formula; system; method; smallest C-Mo-Cp angle [degrees]; largest C-Mo-Cp angle [degrees]; Cl-Mo-Cp angle [degrees]
gaseous MoCpCl(CO)2⁺; doublet, cation of: dicarbonylchloro(cyclopentadienyl)molybdenum; ωB97X-D3(BJ); 112; 113; 133